Computed values

formula, system, functional, remark, result
"rearranged form of bare C54-TiSi2(001), after adsorbing 7.7 Cl per nm²", "reaction Cl(g) → Cl(surface), 1.57 nm² cell", r2SCAN+rVV10, "not checked against measurements; a rebuilt layer, which a real surface needn't reach", average reaction energy from zero to this coverage -3.76 eV
geminally hydroxylated α-quartz SiO₂(0001) (9.7 silanols per nm²) after 3.5 OH per nm² have been replaced with F, "reaction OH(surface) + HF(g) → F(surface) + H2O(g), in-plane supercell area: 1.44 nm2", r2SCAN+rVV10, not checked against measurements, average reaction energy from zero to this coverage -0.19 eV; ΔE_r averaged over the coverage interval starting at 0.7 nm⁻² and ending at this coverage -0.21 eV
"initially bare Mo(110), after adsorbing 4.8 H per nm²", "reaction H(g) → H(surface), 0.84 nm² cell", rev-vdW-DF2//r2SCAN+rVV10, r2SCAN+rVV10 missed its lab check, average reaction energy from zero to this coverage -3.15 eV
"initially bare Si(100), with buckled dimers (p(2×2)), after adsorbing 10.2 F per nm²", "reaction F(g) → F(surface), 1.18 nm² cell", HSE06//r2SCAN+rVV10, "r2SCAN+rVV10 missed its lab check on metals; a rebuilt layer, which a real surface needn't reach", average reaction energy from zero to this coverage -5.31 eV
hydroxylated anatase TiO₂(001) (4.7 nm⁻² terminal OH) with 0.8 nm⁻² adsorbed HF, "reaction HF(g) → HF(surface, split or whole), in-plane supercell area: 1.28 nm2", HSE06//r2SCAN+rVV10, "not checked against measurements; a rebuilt layer, which a real surface needn't reach", average reaction energy from zero to this coverage -1.07 eV
"F-adsorbed AlN(10-10) (θ = 2.2 F/nm², initially adsorbate-free surface)", "reaction HF(g) → F(surface) + 1/2 H2(g), in-plane supercell area: 0.93 nm2", r2SCAN+rVV10, not checked against measurements, average reaction energy from zero to this coverage -1.26 eV
"TiN(111), with a full layer of O in the places of the next N, after adsorbing 12.9 Cl per nm²", "reaction 1/2 Cl2(g) → Cl(surface), in-plane supercell area: 0.93 nm2", r2SCAN+rVV10, "not checked against measurements; a rebuilt layer, which a real surface needn't reach", average reaction energy from zero to this coverage -1.39 eV; ΔE_r averaged over the coverage interval starting at 9.7 nm⁻² and ending at this coverage -0.85 eV
"initially bare Al(110), after adsorbing 4.4 F per nm²", "reaction F(g) → F(surface), 0.90 nm² cell", r2SCAN+rVV10, "this method missed its lab check; a rebuilt layer, which a real surface needn't reach", average reaction energy from zero to this coverage -5.59 eV
rearranged F-bearing amorphous HfO₂ surface in which 3.3 O atoms per nm² have each been replaced by 2 F, "reaction O(surface) + 2 HF(g) → 2 F(surface) + H2O(g), in-plane supercell area: 1.20 nm2", HSE06//r2SCAN+rVV10, "not checked against measurements; a rebuilt layer, which a real surface needn't reach; one patch of a glass that a learned potential made; the slab may be too thin", average reaction energy from zero to this coverage -1.40 eV; ΔE_r averaged over the coverage interval starting at 2.5 nm⁻² and ending at this coverage -1.32 eV
"H-adsorbed InP(110) (θ = 1.4 H/nm², initially adsorbate-free surface)", "reaction 1/2 H2(g) → H(surface), in-plane supercell area: 1.47 nm2", RPA@PBEsol//r2SCAN+rVV10, r2SCAN+rVV10 missed its lab check on metals, average reaction energy from zero to this coverage -0.10 eV
"initially bare Ge(100), with buckled dimers (p(2×2)), after adsorbing 15.6 F per nm²", "reaction HF(g) → F(surface) + 1/2 H2(g), 1.28 nm² cell", r2SCAN+rVV10, "this method missed its lab check on metals; a rebuilt layer, which a real surface needn't reach", average reaction energy from zero to this coverage -0.72 eV
"rearranged form of hydroxylated hexagonal La2O3(0001), with OH, after replacing 7.5 OH per nm² by F", "reaction OH(surface) + 1/2 F2(g) → F(surface) + 1/2 O2(g) + 1/2 H2(g), 1.20 nm² cell", RPBE//r2SCAN+rVV10, not checked against measurements, average reaction energy from zero to this coverage -1.21 eV
"hydroxylated α-Al₂O₃(0001) at 15.3 bridging OH per 100 Å², after replacing 5.1 OH per 100 Å² by Br", "reaction OH(surface) + 1/2 Br2(g) → Br(surface) + 1/2 O2(g) + 1/2 H2(g), in-plane supercell area: 1.37 nm2", rev-vdW-DF2//r2SCAN+rVV10, "not checked against measurements; a rebuilt layer, which a real surface needn't reach", average reaction energy from zero to this coverage 2.34 eV
"fluorinated (110) surface of rutile SnO₂, with initial terminal and bridging F coverages of 4.7 and 4.7 nm⁻², respectively, after substituting 2 F for each of 4.7 O per nm²", "reaction O(surface) + F2(g) → 2 F(surface) + 1/2 O2(g), in-plane supercell area: 1.29 nm2", HSE06//r2SCAN+rVV10, "not checked against measurements; a rebuilt layer, which a real surface needn't reach; sensitive to the slab's thickness", average reaction energy from zero to this coverage -3.39 eV
"I-adsorbed RuAl(110) (θ = 4.0 I/nm², initially adsorbate-free surface)", "reaction 1/2 I2(g) → I(surface), in-plane supercell area: 1.00 nm2", RPBE//r2SCAN+rVV10, r2SCAN+rVV10 missed its lab check; r2SCAN+rVV10's magnetism here may be an artefact, average reaction energy from zero to this coverage -1.63 eV; ΔE_r averaged over the coverage interval starting at 1.0 nm⁻² and ending at this coverage -1.62 eV
"β-Si₃N₄(10-10) (clean starting surface, Cl(ads) surface density 1.5 nm⁻²)", "reaction 1/2 Cl2(g) → Cl(surface), in-plane supercell area: 1.32 nm2", HSE06//r2SCAN+rVV10, "not checked against measurements; a rebuilt layer, which a real surface needn't reach", average reaction energy from zero to this coverage -3.02 eV
"hydroxylated bixbyite Y₂O₃(111), with 3.1 bridging OH per nm², after replacing 2.1 OH per nm² by Cl", "reaction OH(surface) + HCl(g) → Cl(surface) + H2O(g), in-plane supercell area: 1.94 nm2", RPA@PBEsol//r2SCAN+rVV10, not checked against measurements, average reaction energy from zero to this coverage -0.89 eV
"N-adsorbed NiAl(110) (θ = 4.3 N/nm², initially adsorbate-free surface)", "reaction NH3(g) → N(surface) + 3/2 H2(g), in-plane supercell area: 0.92 nm2", r2SCAN+rVV10, "this method missed its lab check; a rebuilt layer, which a real surface needn't reach", average reaction energy from zero to this coverage 0.67 eV
"initially bare Ru(0001), after adsorbing 4.0 Cl per nm²", "reaction HCl(g) → Cl(surface) + 1/2 H2(g), 0.76 nm² cell", r2SCAN+rVV10, this method missed its lab check, average reaction energy from zero to this coverage -1.87 eV
"Si0.5Ge0.5(100)-(2×1), with one H on each dimer atom, after replacing 4.9 H per nm² by Cl", "reaction H(surface) + HCl(g) → Cl(surface) + H2(g), 1.23 nm² cell", RPBE//r2SCAN+rVV10, r2SCAN+rVV10 missed its lab check on metals; one random arrangement of the alloy, average reaction energy from zero to this coverage -0.57 eV; ΔE_r averaged over the coverage interval starting at 3.3 nm⁻² and ending at this coverage -0.38 eV
otherwise bare In₂O₃(111) slab in the bixbyite structure carrying 0.6 adsorbed HCl per nm², "reaction HCl(g) → HCl(surface, split or whole), in-plane supercell area: 1.78 nm2", rev-vdW-DF2//r2SCAN+rVV10, not checked against measurements, average reaction energy from zero to this coverage -2.43 eV
wurtzite ZnO(10-10) with 1.5 H/nm² adsorbed on the bare surface, "reaction 1/2 H2(g) → H(surface), in-plane supercell area: 1.34 nm2", r2SCAN+rVV10, not checked against measurements, average reaction energy from zero to this coverage -0.30 eV
previously adsorbate-free (100) face of MgO loaded with 8.5 HBr per square nanometer, "reaction HBr(g) → HBr(surface, split or whole), in-plane supercell area: 1.41 nm2", HSE06//r2SCAN+rVV10, "not checked against measurements; a rebuilt layer, which a real surface needn't reach", average reaction energy from zero to this coverage -1.14 eV; ΔE_r averaged over the coverage interval starting at 5.7 nm⁻² and ending at this coverage -1.15 eV
clean Cu(111) surface after uptake of 4.6 I atoms/nm², "reaction 1/2 I2(g) → I(surface), in-plane supercell area: 0.66 nm2", r2SCAN+rVV10, this method missed its lab check, average reaction energy from zero to this coverage -2.07 eV; ΔE_r averaged over the coverage interval starting at 1.5 nm⁻² and ending at this coverage -2.08 eV